First-principles data

An ordered monolayer of the carboxylic acid C7HF5O2 (R-COOH → RCOO* + ½ H2, R = pentafluorophenyl) on bare Al(111) (2.9 molecules per nm², 1 per cell) was studied in r2SCAN+rVV10 on rev-vdW-DF2 geometries (remark: not checked against measurements), where its work function of the uncoated surface equals 4.14 eV.